Computed values

At the HSE06 level, a complex of zirconium replacing hafnium and lanthanum replacing hafnium (Zr_Hf–La_Hf) in hafnium oxide HfO2 [Pca2_1, no. 29] (charge 0, spin 1/2, about C1 symmetry, nucleus: Hf with 7 O at 2.02 to 2.25 Å, 2.1 Å from the atom with the most spin) (remark: a lower, rearranged state exists; the electron may be partly the host's own; the isotropic part lacks core polarization) shows a Hf-177 isotropic HFCC of -25.2 MHz and a ¹⁷⁷Hf dipolar HFC A_dip (A∥ = A_iso + 2A_dip) of -0.88 MHz.